{"formula": "Hf11VO24", "sg": "Pmm2", "xc": "DFT-HSE06", "calculated Eg [eV]": 3.11}
{"formula": "MoN", "sg": "P63/mmc", "case": "ε_biax = +1% in the (0001) plane", "experiment": "unstrained MoN (hexagonal, ordered, P63mc): band gap = 0 eV (a metal, no gap)", "xc": "revPBE", "calculated Eg [eV]": 0.00}
{"formula": "Cs2GeCl6", "sg": "Fm-3m", "case": "-2.25% biaxial strain in the (001) plane, other dimensions held", "xc": "DFT-PBEsol", "calculated Eg [eV]": 2.04}
{"formula": "InGa5N6", "sg": "P3m1", "case": "ε_biax = -1.5% in the (0001) plane", "xc": "LAK", "calculated Eg [eV]": 1.44}
{"formula": "GaBN2", "sg": "Pmm2", "xc": "DFT-HSE06", "calculated Eg [eV]": 3.68}
{"formula": "YSi2NbO8", "sg": "I-4m2", "xc": "DFT-r2SCAN", "calculated Eg [eV]": 2.98}
{"formula": "CdS", "sg": "P63mc", "case": "under an applied pressure of 1.5 GPa", "experiment": "CdS (sphalerite, F-43m) at ambient pressure: band gap = 2.42 eV (298 K)", "xc": "WC", "calculated Eg [eV]": 0.96}
{"formula": "CoCl2", "case": "ultrathin sheet, uniaxially strained by -0.75% along a shortest lattice vector", "xc": "DFT-PBEsol", "calculated Eg [eV]": 0.00}